Computed values

1. SiO$_2$/Si(001) stack stretched biaxially by 1.5%, Si vacancy (charge -1; spin moment 1 μB; 7.6 Å into the Si from the interface; nearest its centre are Si at 1.8 Å, Si at 2.0 Å and Si at 2.1 Å) in a stack: PBEsol on HSE06 geometries (remark: atoms' shifts narrowly missed their lab check; one small model of the interface) defect-induced Si 2p core-level binding-energy shift without final-state effects, for an individual atom 4.3 Å from the defect centre -0.28 eV